Simulation summary

A15 V3As (space group Pm-3n, No. 223), +1% biaxial strain in the (110) plane by PET-OMat-S (machine-learned potential) → volume 13.4 A^3/atom